DFT results

crystal, space group, theory, energy of formation [eV per atom]
tetragonal lithium manganese phosphide LiMn2P2, P-4m2, DFT (r2SCAN), -0.47